We ran AM05 on RuRh₂Al₃ (No. 123) and found that its DOS near E_F (about ±0.4 eV) is 0.317 states/eV per atom.
When Hf4PtGa3 (Pmm2) is calculated with r²SCAN+SOC, the DOS near E_F (about ±0.4 eV) is 0.519 states/eV per atom.
When Mg₂FeCu₇In₂ (No. 35) (pair in the close arrangement) is calculated with DFT-PBEsol, the DOS near E_F (about ±0.4 eV) is 0.508 states/eV per atom, the spin polarization around the Fermi energy is -16.05 %, the total spin magnetic moment of the cell is 4.619 μB and the maximum spin magnetic moment on a single atom is 2.299 μB.
When an iron dopant on a germanium site in AgGeSiP₃ (No. 8) (with 16.7% iron) is calculated with WC, the DOS near E_F (about ±0.4 eV) is 0.201 states/eV per atom, the spin polarization around the Fermi energy is -2.38 %, the total spin magnetic moment of the cell is 1.215 μB and the maximum spin magnetic moment on a single atom is 0.935 μB.
When a cadmium dopant on a silver site (site 2 of 2) in Ag₂La₄HgSn (No. 47) (with 25% cadmium) is calculated with optB88-vdW, the DOS near E_F (about ±0.4 eV) is 1.049 states/eV per atom.
We ran HISS on TiSn₂PtSe₈ (No. 1) and found that its DOS near E_F (about ±0.4 eV) is 0.132 states/eV per atom.
We ran rev-vdW-DF2 on VS₂ (No. 64) and found that its DOS near E_F (about ±0.4 eV) is 0.577 states/eV per atom, its spin polarization around the Fermi energy is -18.00 % and its maximum spin magnetic moment on a single atom is 0.650 μB.
When ZrTi₆Sb₆ (No. 191) is calculated with DFT-PBEsol, the DOS near E_F (about ±0.4 eV) is 0.600 states/eV per atom, the Voigt–Reuss–Hill shear modulus is 76.24 GPa, the Hill Young's modulus E_H is 186.5 GPa, the second-order elastic constant C11 is 214.6 GPa, the second-order elastic constant C12 is 62.54 GPa and the second-order elastic constant C13 is 54.34 GPa.